First-principles data

Formula & Space group & Theory & RPA-calculated energy of formation per atom of sulfur [eV] \\
\hline
CuS$_2$ & #12 & derived from the RPA on formation and cohesion (on r2SCAN's orbitals) & -0.21 \\